ordered MgPb₂Se₂.₅Te₀.₅ (P3m1, no. 156); PBEsol; formation enthalpy -0.54 eV/atom
LaAlSeS (Pm); PBEsol; bulk elastic modulus 68 GPa
Hf2PdAl3 (R-3m); PBEsol; c33 274.3 GPa; c44 80.96 GPa; Poisson's ratio (Voigt–Reuss–Hill average) 0.247; polycrystalline P-wave velocity 5.331 km/s; transverse wave speed c_T in a polycrystalline solid 3.092 km/s; Θ_D (elastic) 399.8 K
NbAlO₄ (I4₁md, no. 109); PBEsol0+SOC; calculated VBM–CBM gap 4.49 eV
ordered Mg₀.₅Cd₀.₂₅Zn₀.₂₅S (Amm2, no. 38); r2SCAN+D3(BJ)-ATM; mean clamped-ion dielectric constant 4.541; orientationally averaged refractive index in the long-wavelength limit 2.131
Al₂NiPtCo₂ (P4mm, no. 99); HSEsol (remark: doubtful: the cell isn't fully relaxed); volume per atom 12.0 Å³/atom
ordered Zn₀.₈Cd₀.₂S (I4̄m2, no. 119); TASK; electron effective mass m* 0.24 mₑ
Y2Se2Te (Immm); PET-OMAD-S+D3(BJ) (machine-learned potential); bulk elastic modulus 39 GPa
ordered Sn₀.₃Si₀.₇ (I4̄m2, no. 119), at 1.5 GPa; LAK; average DOS within approximately ±0.2 eV of the Fermi level 0.089 states/eV per atom
ordered Ga₀.₅Al₀.₅P₀.₅Sb₀.₅ (Pmm2, no. 25), +3% biaxial strain in the (010) plane, other dimensions held; PBEsol; elastic strain energy 19.80 meV per atom; mean in-plane stress (negative in compression) 4.141 GPa
HgAg₂Br₂I₂ (P1, no. 1), +1.5% biaxial strain in the (010) plane, other dimensions held; PBEsol (remark: doubtful); total (electronic + ionic) dielectric constant 9.0
Na₆OTe₂ (Fm3̄m, no. 225); PBEsol (remark: doubtful); direction-averaged hole mass m_h (harmonic mean) 1.375 mₑ